formula; space group; system; method; remark; result
hafnium titanium carbide HfTi₂C₃; I4/mmm, tetragonal; -; DFT-PBEsol; -; "DOS within ~0.2 eV of EF 0.141 states/eV per atom; shear modulus (VRH average) 184.1 GPa; isotropic Young's modulus in the Voigt–Reuss–Hill (VRH) scheme 445.6 GPa; elastic stiffness c11 498.4 GPa; elastic stiffness c12 154.7 GPa; elastic stiffness c13 112.9 GPa"
β-MgPd₃; -; at the lattice parameters of TiPd₃; LDA+SOC; -; "DOS within ~0.2 eV of EF 0.913 states/eV per atom; average vF 3.446 10⁵ m/s"
TiHfCN; P3m1, trigonal; -; DFT-PBE; -; "DOS within ~0.2 eV of EF 0.398 states/eV per atom; average vF 4.007 10⁵ m/s; unscreened plasma energy averaged over polarisation directions 4.199 eV; ħω_p,ab 3.539 eV; intraband plasma energy for polarisation parallel to the c axis 5.276 eV; bulk resistivity × MFP, directional mean 12.88 10⁻¹⁶ Ω m²"
LaAlGe; I41md; +1.2% biaxial strain in the (001) plane; revPBE+D3(BJ); doubtful; DOS within ~0.2 eV of EF 0.201 states/eV per atom